Calculated properties

Formula  Symmetry  Theory  Volumetric mass density [g cm⁻³]  Nearest-neighbor distance averaged over all atoms [Å]  Length of lattice vector a [Å]  b-axis length [Å]  c-axis length [Å]  Conventional unit cell angle β [degrees]
BaTeCl  C2/m, no. 12  DFT-r2SCAN  4.775  2.992  7.027  7.067  8.619  102.5